Simulation summary

Q: What does HSE06 on r2SCAN geometries give for an In atom (bonded to 6 O; to 5 O without the defect; 3.83 Å from the defect) at an O vacancy holding one H (charge -1; as H on metal; the missing O was bonded to 3 Ga and 1 Zn; nearest metals Ga at 2.0 Å, Ga at 2.2 Å, Ga at 2.4 Å, Zn at 2.4 Å and Ga at 3.0 Å) in amorphous In-Ga-Zn oxide (In:Ga:Zn = 1:3:2) (remark: such values missed their lab check, which had only other elements; a learned potential made the glass; it may ionize in a larger cell; metals trap two of the electrons, and in HSE06 such forms are almost never as stable as charge +1; includes a lasting rearrangement of the glass)?
A: The quadrupole coupling C_Q of ¹¹⁵In is 227 MHz.

Q: What does r²SCAN give for an O atom (bonded to 3 In and 1 Ga; 3.12 Å from the defect) at an O vacancy (charge 0; the missing O was bonded to 1 In, 1 Ga and 1 Zn; nearest metals In at 1.6 Å, Ga at 1.7 Å, Zn at 1.8 Å, In at 3.7 Å and Zn at 4.0 Å) in a-InGaZnO₄ at a low density of 4.75 g/cm³ (remark: not checked against measurements; a learned potential made the glass; with the core hole its sign may differ)?
A: The initial-state O 1s binding-energy shift (relative to its element's mean in the defect-free film) is -0.46 eV and the initial-state O 1s binding-energy shift (relative to the same atom without the defect) is -0.16 eV.

Task: estimate the PBEsol result for 5-atom Ag cluster on H-covered Si(100)-(2×1), each dimer atom bearing one H (lowest-energy isomer identified, without surface reaction) (remark: the same calculation in r2SCAN+rVV10 missed its lab check; rests on an intact structure that is metastable against reacting with the surface).
Answer: energy to detach one atom as an isolated adatom 0.79 eV

Task: estimate the RPBE//r2SCAN+rVV10 result for the reaction Ru(tmm)(CO)3 → Ru(tmm)(CO)2* + CO* (Ru(tmm)(CO)3 = tricarbonyl(trimethylenemethane)ruthenium) on bare Co(0001) (0.84 nm² cell) (remark: r2SCAN+rVV10 missed its lab check on barriers).
Answer: transition-state energy (relative to the separated reactants) 0.15 eV

Q: What does one-shot HSE06 on r2SCAN+rVV10 orbitals and geometries give for a vacuum-separated ZrO₂ (-101) slab containing 8 cation layers and constructed from the monoclinic structure (space group P21/c) (both in-plane lattice parameters strained by -1.5%, bare faces) (remark: not checked against measurements)?
A: The surface energy (mean of both faces, relative to the equally strained crystal) is 1.34 J/m2, the energy relative to the bulk monoclinic (P21/c) phase without strain is 367.2 meV per cation and the energy of the equally strained crystal that it was cut from relative to the bulk monoclinic (P21/c) phase without strain is 8.0 meV per cation.

Task: estimate the rev-vdW-DF2 result for O adatom on Pt(111).
Answer: shortest bond from adsorbate O to surface Pt 2.04 Å

Task: estimate the ωB97M-V/SMD//B3LYP-D4 result for the first saddle point on the pathway for aqueous-phase Si–N cleavage by HF in a Si(NH₂)₃–NHSiF₃ cluster representing silicon nitride (3 further explicit waters, etchant at 1 mol/L, associative path; at this point: Si-F forms).
Answer: Si-N Wiberg bond order (bond to the leaving group) 0.71, intrinsic atomic orbital charge on the central Si 1.77 e, intrinsic atomic orbital charge on the leaving N -1.22 e and Si-F Wiberg bond order (forming bond) 0.11

Q: What does ωB97M-V//ωB97X-D3(BJ) give for gaseous Mo(iPrCp)H (name: hydrido(isopropylcyclopentadienyl)molybdenum) (remark: a ground state's spin is unsure)?
A: The electronic energy of the quintet relative to the triplet is 0.10 eV.

Q: What does RPBE//rev-vdW-DF2 give for the surface reaction PH₂_ads → PH_ads + H_ads on IrAl(110), Al/Ir termination (remark: not checked against measurements)?
A: The reaction energy (each species adsorbed separately) is -0.04 eV.

Q: What does r2SCAN ΔSCF give for an oxygen-for-arsenic substitution adjacent to a gallium vacancy (O_{As}–V_{Ga}) in zinc-blende gallium arsenide in F-43m (charge -2, atom: Ga with 1 O at 2.00 Å and 3 As at 2.47 to 2.51 Å, 2.0 Å from the defect) (remark: such values missed their lab check, which had only other elements; one k-point can split like atoms by about 0.3 eV)?
A: The core-level Ga 2p binding-energy shift (relative to the perfect crystal) is 0.04 eV, the initial-state part of the Ga 2p shift (relative to the perfect crystal) is -0.16 eV and the final-state (screening) part of the Ga 2p shift (relative to the perfect crystal) is 0.20 eV.

Task: estimate the ωB97X-D3(BJ) result for the TS structure for the gas-phase reaction between WF₆ and SiF(OH)(OSiH₃)₂ forming W(OSiF(OSiH₃)₂)F₅ with loss of HF (singlet path; second reactant: a molecular model of a silanol beside a fluoride; surface modeled: silica).
Answer: W-F distance (breaking bond) 2.20 Å, W-F Mayer bond order (breaking bond) 0.49, H-O distance (breaking bond) 1.27 Å, H-O Mayer bond order (breaking bond) 0.34, W-O distance (forming bond) 2.02 Å and W-O Mayer bond order (forming bond) 0.78

Task: estimate the r²SCAN result for iridium in Fm-3m (uniaxial deformation normal to the (100) planes, Poisson effect suppressed) (remark: past the first instability in r2SCAN).
Answer: strain energy (at 12% tensile strain) 310.4 meV/atom, strain energy (at 15% tensile strain) 450.8 meV/atom, strain energy (at 18% tensile strain) 602.2 meV/atom, strain energy (at 21% tensile strain) 759.0 meV/atom, strain energy (at 24% tensile strain) 917.2 meV/atom and strain energy (at 27% tensile strain) 1074.0 meV/atom

Q: What does LAK on r2SCAN geometries give for an O atom (bonded to 2 In and 2 Ga; 2.72 Å from the defect) at an O vacancy holding two H (charge 0; as two H on metals; the missing O was bonded to 1 In and 2 Ga; nearest metals Ga at 1.9 Å, Ga at 2.0 Å, In at 2.2 Å, In at 3.2 Å and Ga at 3.2 Å) in amorphous In-Ga oxide (In:Ga = 1:1) (remark: such values missed their lab check; a learned potential made the glass)?
A: The quadrupole coupling C_Q of ¹⁷O is -1.67 MHz.

Task: estimate the r2SCAN+rVV10 result for polar orthorhombic (Pca21) Hf₀.₅Zr₀.₅O₂ with Y on 6.25% of the cation sites and compensating vacancies on 1.56% of the O sites ((111) film under +2% biaxial strain, one quasirandom Hf₁₅Zr₁₅Y₂O₆₃ supercell, lowest of the unconstrained polarization-reversal paths found, 32 f.u. reversed) (remark: not checked against measurements).
Answer: switching barrier 20.5 meV per formula unit

Task: estimate the r2SCAN with semicore states result for an In atom (bonded to 6 O at 2.09 to 2.25 Å) in non-crystalline In–Ga–Zn oxide with [In]:[Ga]:[Zn] = 2:1:3 (defect-free, melt-quenched sample 1) (remark: such values missed their lab check, which had only other elements; a learned potential made the glass).
Answer: quadrupole coupling C_Q of ¹¹⁵In -145 MHz

Q: What does RPBE at r2SCAN's lattice give for an aluminum-for-hafnium substitution adjacent to an interstitial hydrogen atom (Al_{Hf}–Hᵢ) in ferroelectric orthorhombic hafnium oxide (C1-symmetric defect with net charge -2)?
A: The bond length H-Hf (the shortest at the defect, 96-site cell, one k-point) is 1.976 Å.